{"compound": "Bi₂O₃", "space_group": "P31c, No. 159", "system": "ε_biax = -3.6% in the (0001) plane", "method": "r2SCAN", "energy relative to the unstrained cell [meV/atom]": 19.77, "mean in-plane stress, positive in tension [GPa]": -5.776}
{"compound": "C₆H₂Cl₂O₄", "space_group": "P2₁/c, No. 14", "system": "external pressure of 3 GPa", "method": "HSE06+D3(BJ)", "computed smallest direct gap [eV]": 1.832, "hole mass (harmonic mean over directions) [m_e]": 2.339}
{"compound": "Cs2SI2Br4", "space_group": "I4/mmm", "method": "HSE06", "density [g/cm³]": 4.149, "mean distance to the nearest neighbour [Å]": 2.858, "lattice constant a [Å]": 8.053, "lattice constant c [Å]": 10.75, "mean distance from the I site to its first shell of neighbours [Å]": 2.710}
{"compound": "KCdCrBr₆", "space_group": "P312, No. 149", "system": "ε_biax = +1% in the (0001) plane", "method": "HLE17", "largest spin moment on one atom [μB]": 3.363}
{"compound": "ErNiO2", "space_group": "R-3m", "method": "HSE06", "remark": "not the ground state", "largest spin moment on one atom [μB]": 2.949}
{"compound": "BaSn₂O₅", "space_group": "C2/m, No. 12", "method": "PET-OMat-S (machine-learned potential)", "shear modulus (Hill average) [GPa]": 41.80, "Young's modulus (Hill average) [GPa]": 107.8, "Poisson's ratio (Hill average)": 0.289, "longitudinal speed of sound in a polycrystal [km/s]": 4.824, "transverse speed of sound in a polycrystal [km/s]": 2.627, "elastic Debye temperature [K]": 349.3}
{"compound": "Fe₆Co₂Pt₃Ni", "space_group": "Amm2, No. 38", "system": "ε_biax = +0.75% in the (100) plane", "method": "EAM (force field)", "energy relative to the unstrained cell [meV/atom]": 0.303, "mean in-plane stress, positive in tension [GPa]": 0.521}
{"compound": "Ag₂CaSiS₄", "space_group": "Pmn2₁, No. 31", "system": "ε_biax = +3% in the (001) plane", "method": "B3LYP", "onset of strong absorption (10 per μm) [eV]": 4.334, "reflectance at 589 nm [%]": 15.37, "refractive index at 589 nm": 2.290, "extinction coefficient at 589 nm": 0.000, "refractive index at 193 nm": 2.322, "extinction coefficient at 193 nm": 1.365}
{"compound": "Ca₂N₂Br", "space_group": "C2/c, No. 15", "system": "ε_biax = -1% in the (010) plane", "method": "r2SCAN", "longest distance from Ca to its first shell of neighbours [Å]": 2.688, "strain normal to the (010) plane [%]": 0.913}
{"compound": "ZrScTi2Ni8In4", "space_group": "I4/mmm", "method": "PET-OMat-S (machine-learned potential)", "elastic constant C44 [GPa]": 71.11, "Poisson's ratio (Hill average)": 0.341, "longitudinal speed of sound in a polycrystal [km/s]": 4.982, "transverse speed of sound in a polycrystal [km/s]": 2.445, "elastic Debye temperature [K]": 331.8}
{"compound": "BaAuCu₂", "space_group": "R3̄m, No. 166", "method": "v2-sregTM", "computed band gap [eV]": 0.00}
{"compound": "Nb₄Pb₃", "space_group": "I4/mmm, No. 139", "method": "PBEsol", "density of states within about 0.2 eV of the Fermi level [states/eV per atom]": 0.645}
{"compound": "Hf₂V₃Rh", "space_group": "R3̄m, No. 166", "system": "ε_biax = +1% in the (0001) plane", "method": "r2SCAN", "lattice constant a [Å]": 5.184, "lattice constant c [Å]": 12.59, "density [g/cm³]": 10.42, "mean distance to the nearest neighbour [Å]": 2.725, "shortest distance from Hf to its first shell of neighbours [Å]": 3.020, "longest distance from Hf to its first shell of neighbours [Å]": 3.172}
{"compound": "Ca₈Ir", "space_group": "Fm3̄m, No. 225", "method": "TPSS", "remark": "doubtful", "density of states within about 0.2 eV of the Fermi level [states/eV per atom]": 0.733}
{"compound": "Ba₂ZnSeO₆", "space_group": "Fm3̄m, No. 225", "method": "PBEsol", "bulk modulus [GPa]": 132}
{"compound": "KAlTe₂", "space_group": "P4₂/m, No. 84", "system": "+3% equibiaxial strain in (001), other strain components zero", "method": "MACE-MPA-0+D3(BJ) (machine-learned potential)", "energy relative to the unstrained cell [meV/atom]": 4.446, "mean in-plane stress, positive in tension [GPa]": 0.494}
{"compound": "RuRh₂In₃", "space_group": "I4/mmm, No. 139", "method": "WC", "density of states within about 0.4 eV of the Fermi level [states/eV per atom]": 0.346}
{"compound": "TaNb₃S₅Te₃", "space_group": "P3m1, No. 156", "method": "HSE06+D3(BJ)", "computed band gap [eV]": 0.00}
{"compound": "BaAg₂Pd", "space_group": "Cmcm, No. 63", "system": "ε_biax = +0.8% in the (100) plane", "method": "vdW-DF-cx", "density of states within about 0.2 eV of the Fermi level [states/eV per atom]": 0.361}
{"compound": "C₈H₅ClAs₄", "space_group": "P1̄, No. 2", "method": "r2SCAN+D3(BJ)", "volume [Å³ per atom]": 15.0}
{"compound": "Mg₂Zn₂S₂TeSe", "space_group": "Pm, No. 6", "method": "PET-OMat-S (machine-learned potential)", "formation energy [eV per atom]": -0.92}
{"compound": "MgHg₂Zn₂Te₅", "space_group": "Imm2, No. 44", "method": "PBEsol", "formation energy [eV per atom]": -0.36}
{"compound": "In₅Te₆", "space_group": "C2/m, No. 12", "method": "HSE06", "formation energy [eV per atom]": -0.36}
{"compound": "Co₂NiSiO₄", "space_group": "Fmm2, No. 42", "method": "PBEsol", "remark": "doubtful: it relaxed to a cell whose proportions differ from the given one's by over 8%", "volume [Å³ per atom]": 10.3}